Calculated properties

wurtzite ZnO (space group P63mc), Sr on Zn's site, neutral, 1e20 defects/cm³; PBEsol (partly with r²SCAN force constants) + T-matrix and Boltzmann transport (remark: the same calculation in r2SCAN missed its lab check; the longest shear waves are probably too slow); average mass-only phonon-defect scattering rate at 0.5 THz 0.0015 ns⁻¹; average mass-only phonon-defect scattering rate at 1 THz 0.024 ns⁻¹